Calculated properties

- LaScNi2Ga2 in P-3m1: hybrid DFT (HSE06) calculated bandgap 0.00 eV
- B19 MoRh in No. 51: DFT (PBEsol) calculated bandgap 0.00 eV; vs experiment: MoRh (phase not stated): band gap 0 eV (a metal, no gap)